DFT results

MgCuZn2O4 (I-42m) by PBEsol+U => electronic density of states near the Fermi level (within about 0.2 eV) 0.516 states/eV per atom, spin polarisation of the electronic states near the Fermi level -99.99 %, max. atomic spin moment ms 0.565 Bohr magnetons
Cd3Sn2SeTe4 (R3m) by GGA-PBEsol (remark: doubtful: it relaxed to a cell whose proportions differ from the given one's by over 8%) => electronic density of states near the Fermi level (within about 0.2 eV) 0.234 states/eV per atom
Li2MoF6 (P312) by rSCAN => electronic density of states near the Fermi level (within about 0.2 eV) 0.723 states/eV per atom, spin polarisation of the electronic states near the Fermi level 100 %, max. atomic spin moment ms 1.717 Bohr magnetons
Zr5WZn2 (I4/mmm) by rMS-RPBEl => electronic density of states near the Fermi level (within about 0.2 eV) 1.091 states/eV per atom
CrIrPd6 (P4/mmm) by r2SCAN-L (remark: doubtful) => electronic density of states near the Fermi level (within about 0.2 eV) 1.264 states/eV per atom, spin polarisation of the electronic states near the Fermi level 28.61 %, max. atomic spin moment ms 3.232 Bohr magnetons
TaSn2S4Se2 (C2/m) by TM => electronic density of states near the Fermi level (within about 0.2 eV) 0.216 states/eV per atom
Ta4NbMo5 (P4/mmm) by MVS => electronic density of states near the Fermi level (within about 0.2 eV) 0.694 states/eV per atom
La2Cu6In (P-3m1) by GGA-PBEsol => electronic density of states near the Fermi level (within about 0.2 eV) 0.555 states/eV per atom
CoPdAs (P4/nmm) by r2SCAN+rVV10 => electronic density of states near the Fermi level (within about 0.2 eV) 0.210 states/eV per atom
LiMgPdSn-type MnFeCoGa by LDA => electronic density of states near the Fermi level (within about 0.2 eV) 1.094 states/eV per atom, average Fermi velocity 1.031 10⁵ m/s, spin polarisation of the electronic states near the Fermi level 88.63 %, max. atomic spin moment ms 2.535 Bohr magnetons
Pd2Pt4Ge3 (Amm2), -1% uniaxial strain along [010] by LDA => electronic density of states near the Fermi level (within about 0.2 eV) 0.239 states/eV per atom
K5PtAgO2 (P4/mmm) by GAM => electronic density of states near the Fermi level (within about 0.2 eV) 0.938 states/eV per atom, shear modulus (VRH average) 11.32 GPa, E_VRH 28.47 GPa, C11 38.73 GPa, C12 5.72 GPa, C13 8.53 GPa
MoCr4Al (F-43m), uniaxial [110] strain of +1.5%, laterally clamped by GGA-PBEsol => electronic density of states near the Fermi level (within about 0.2 eV) 0.634 states/eV per atom, strain energy 3.342 meV/atom, uniaxial stress σ (positive in tension) 5.528 GPa
La2Sc2HfZrPt4 (C222), +2.25% shear strain between [100] and [001] by GGA-PBEsol => electronic density of states near the Fermi level (within about 0.2 eV) 0.802 states/eV per atom, strain energy 1.764 meV/atom, shear stress component 1.112 GPa
BaMg5Ga2 (Immm) by WC => electronic density of states near the Fermi level (within about 0.2 eV) 0.406 states/eV per atom
Hf2NiSi2 (C2/m) by GGA-PBEsol => electronic density of states near the Fermi level (within about 0.2 eV) 0.545 states/eV per atom, shear modulus (VRH average) 89.93 GPa, E_VRH 230.6 GPa, VRH Poisson's ratio 0.282, longitudinal sound velocity vl (polycrystalline) 5.370 km s⁻¹, shear sound speed (polycrystalline) 2.959 km s⁻¹